Calculated properties

Ba2 Si7 Sr3 [P6̄2m]
functional: DFT (r2SCAN)
mean ε2 over 800–2500 nm (interband only, no Drude term): 14

Al1 Rh1 Sc2 [P4/mmm]
functional: DFT (r2SCAN)
mean ε2 over 800–2500 nm (interband only, no Drude term): 19